Task: estimate the DFT (r2SCAN) result for La4Sn2C (I4/mmm).
Answer: compression modulus 55 GPa

Q: What does r²SCAN shifted to the HSE06 gap give for Cr₂BiRbO₈ (No. 52)?
A: The direct-transition absorption onset at α = 1 × 10⁴ cm⁻¹ is 3.39 eV, the calculated absorption edge offset above Eg is 0.00 eV, the direct-transition absorption onset at α = 10 × 10⁴ cm⁻¹ is 3.57 eV, the absorption coefficient at 589 nm from direct transitions is 0.00 per μm and the maximum theoretical PV efficiency for a 0.5-micrometer-thick absorber (direct absorption only) is 1.7 %.

Task: estimate the hybrid DFT (HSE06) result for Ba2GaAlTe5 (Cmc21).
Answer: calculated band gap 1.19 eV

Q: What does DFT (r2SCAN) give for Sn₂Mg₂Sr (No. 139)?
A: The shortest Sn–Sn bond length is 2.88 Å, the nearest-neighbour bond length d(Mg–Sn) is 2.90 Å and the nearest-neighbour bond length d(Sr–Sn) is 3.67 Å.

Task: estimate the DFT (r2SCAN) result for half-Heusler PdMnSb.
Answer: spectral position of the reflectivity minimum 690 nm and reflectivity at the dip wavelength 24 %

Q: What does DFT (r2SCAN) give for Zn₂Cu₄Ni₃ (No. 12)?
A: The shortest Cu–Cu bond length is 2.47 Å, the nearest-neighbour bond length d(Ni–Cu) is 2.50 Å, the shortest Ni–Ni bond length is 2.50 Å, the nearest-neighbour bond length d(Ni–Zn) is 2.50 Å and the nearest-neighbour bond length d(Cu–Zn) is 2.52 Å.

Q: What does hybrid DFT (HSE06) give for ZnCuSb (No. 216)?
A: The calculated band-gap energy (incl. SOC) is 0.00 eV.

Task: estimate the DFT (r2SCAN) result for InNb₄Ta₃ (No. 123).
Answer: interband contribution to ε2 at 3 eV 16 and interband contribution to ε2 at 5 eV 15